DFT results

perovskite SrTiO3 with 2 Ca for Sr in 8 formula units, one quasi-random cell, stress-free
functional: DFT-PBEsol
remark: not checked against measurements; the perovskite cell's tilts and polarity may come from its cation order
formation energy relative to 0.75 perovskite SrTiO3 + 0.25 perovskite CaTiO3: 46.9 meV per formula unit